ordered Si0.5Ge0.5 (space group P-4m2, no. 115)
functional: DFT (r2SCAN)
formation energy from the elements: 0.01 eV atom⁻¹

indium vanadate-V, -1.5% (001) biaxial strain
functional: MACE-MPA-0 (machine-learned potential)
E(ε) − E(0): 4.002 meV per atom
average in-plane stress (σxx + σyy)/2 (tensile > 0): -3.847 GPa

ordered CdS0.625Te0.375 (space group P3m1, no. 156)
functional: Stillinger-Weber (force field)
G_Hill: 28.55 GPa
polycrystalline Young's modulus (Hill): 72.33 GPa
elastic stiffness coefficient c11: 87.90 GPa
elastic stiffness coefficient c12: 32.27 GPa
elastic stiffness coefficient c13: 31.04 GPa
elastic stiffness coefficient c33: 100.9 GPa

AlGaN3Sc (space group Imm2, no. 44), -1.5% uniaxial strain parallel to [010]
functional: DFT (r2SCAN)
E(ε) − E(0): 2.008 meV per atom
axial stress under uniaxial loading (tensile positive): -4.298 GPa